Within PET-OMat-S+D3(BJ) (machine-learned potential), β-Si3N4 in P63/m (started as P63) is found to have an energy relative to the P31c phase of 1.03 meV per atom.